Calculated properties

An O atom (neighbours Zn at 1.98 Å (which has 3 O), Zn at 1.98 Å (4 O), In at 2.09 Å (5 O), In at 2.18 Å (6 O); 2.69 Å from the defect) at an O vacancy holding two H (charge 0; as two H on metals; the missing O was bonded to 1 In and 3 Zn; nearest metals Zn at 1.9 Å, Zn at 2.1 Å, Zn at 2.3 Å, In at 2.6 Å and Zn at 3.1 Å) in amorphous indium gallium zinc oxide with an atomic ratio of In:Ga:Zn = 1:1:4 was studied in HSE06 on r2SCAN geometries (remark: such values missed their lab check; a learned potential made the glass), where its electric quadrupole coupling constant C_Q of the O-17 nucleus equals 2.05 MHz and its quadrupolar asymmetry equals 0.77. Within r2SCAN, an O atom (bonded to 4 Zn at 1.91 to 2.02 Å) (the lower in coupling of 2 such) in amorphous Ga-Zn oxide (Ga:Zn = 1:5) (defect-free, quenched sample 2) (remark: such values missed their lab check; a learned potential made the glass) is found to have an electric quadrupole coupling constant C_Q of the O-17 nucleus of -1.89 MHz and a quadrupolar asymmetry of 0.73.